First-principles data

* Al₂GeS (I4̄2d): r2SCAN+rVV10 shear modulus μ 38 GPa, Young's modulus of elasticity 96 GPa
* NiVTe2 (Pmna): r2SCAN shear modulus μ 13 GPa, Young's modulus of elasticity 33 GPa
* MgSiO3 (Pbca): r2SCAN shear modulus μ 79 GPa, Young's modulus of elasticity 191 GPa; vs expt.: shear modulus = 77 GPa (orthopyroxene); MgSiO3 (phase not stated): Young's modulus = 90 GPa (ceramic)
* rock-salt YAs (Fm3̄m): r2SCAN shear modulus μ 58 GPa, Young's modulus of elasticity 140 GPa